## NbCrSe5 (#11)
r2SCAN+rVV10 results
remark: the magnetic order is undecided
maximum local moment m_max: 2.81 Bohr magnetons
μ_0M_s: 0.22 T
absolute spin polarisation at the Fermi level: 26 %
FM stabilisation energy against the most favourable competing order: 1 meV per magnetic atom

## CeRbTe2 (#166), (10-14) slab
r2SCAN results
ionization potential: 3.95 eV